Computed values

formula & space group & method & result \\
\hline
MgHfGa & P63/mmc & DFT (r2SCAN) & mean Mg Bader volume 5.8 Å³; mean Hf Bader volume 20.2 Å³; mean Ga Bader volume 29.5 Å³ \\
Al$_{3}$Ge$_{2}$La$_{3}$Ni & P$\bar{6}$2m & DFT (r2SCAN) & mean La Bader volume 22.6 Å³; mean Ni Bader volume 21.4 Å³; mean Al Bader volume 18.0 Å³; mean Ge Bader volume 28.7 Å³ \\
Dy$_{3}$Os & Pnma & DFT (r2SCAN) & mean Dy Bader volume 22.8 Å³; mean Os Bader volume 36.4 Å³ \\
Na$_{2}$PaS$_{6}$Ti$_{2}$ & C2/m & DFT (r2SCAN) & mean Na Bader volume 9.3 Å³; mean Pa Bader volume 18.6 Å³; mean Ti Bader volume 10.2 Å³; mean S Bader volume 29.9 Å³ \\
La$_{5}$Sc$_{3}$ & Cmmm & DFT (r2SCAN) & mean La Bader volume 34.8 Å³; mean Sc Bader volume 27.7 Å³ \\
trinickel diarsenide & Ibam & DFT (r2SCAN) & mean Ni Bader volume 11.1 Å³; mean As Bader volume 16.3 Å³ \\
AlScY$_{2}$ & P4/mmm & DFT (r2SCAN) & mean Y Bader volume 21.5 Å³; mean Sc Bader volume 20.8 Å³; mean Al Bader volume 39.2 Å³ \\
CrO$_{5}$P & Cc & r²SCAN+U & mean Cr Bader volume 6.8 Å³; mean P Bader volume 2.8 Å³; mean O Bader volume 14.3 Å³ \\
CuFeZn$_{6}$ & P4/mmm & DFT (r2SCAN) & mean Fe Bader volume 12.9 Å³; mean Cu Bader volume 13.1 Å³; mean Zn Bader volume 13.2 Å³ \\
Ag$_{2}$BiBr$_{6}$Rb & R3 & r²SCAN+rVV10 & mean Rb Bader volume 28.9 Å³; mean Ag Bader volume 20.5 Å³; mean Bi Bader volume 22.9 Å³; mean Br Bader volume 37.0 Å³ \\
AuMg$_{2}$PtSc$_{2}$Zn$_{2}$ & P$\bar{4}$m2 & DFT (r2SCAN) & mean Sc Bader volume 11.0 Å³; mean Mg Bader volume 5.8 Å³; mean Pt Bader volume 31.9 Å³; mean Au Bader volume 31.4 Å³; mean Zn Bader volume 21.2 Å³ \\
GaIr$_{5}$Mg$_{2}$Si$_{2}$ & P4/mbm & DFT (r2SCAN) & mean Mg Bader volume 5.4 Å³; mean Ir Bader volume 22.0 Å³; mean Ga Bader volume 11.3 Å³; mean Si Bader volume 7.8 Å³ \\
Hf$_{4}$Sc$_{3}$Zr & Pmm2 & DFT (r2SCAN) & mean Sc Bader volume 14.4 Å³; mean Hf Bader volume 28.2 Å³; mean Zr Bader volume 26.5 Å³ \\
F$_{2}$OSb$_{4}$Sr$_{8}$ & I4/mmm & r²SCAN+rVV10 & mean Sr Bader volume 20.1 Å³; mean Sb Bader volume 56.4 Å³; mean O Bader volume 17.2 Å³; mean F Bader volume 13.6 Å³ \\
C$_{16}$H$_{12}$N$_{2}$O$_{2}$ & P$\bar{1}$ & r²SCAN+rVV10 & mean C Bader volume 9.9 Å³; mean H Bader volume 5.8 Å³; mean O Bader volume 16.4 Å³; mean N Bader volume 11.3 Å³ \\
Ag$_{2}$AsNb$_{3}$S$_{6}$ & Amm2 & DFT (r2SCAN) & mean Ag Bader volume 21.8 Å³; mean Nb Bader volume 12.8 Å³; mean As Bader volume 25.2 Å³; mean S Bader volume 20.6 Å³ \\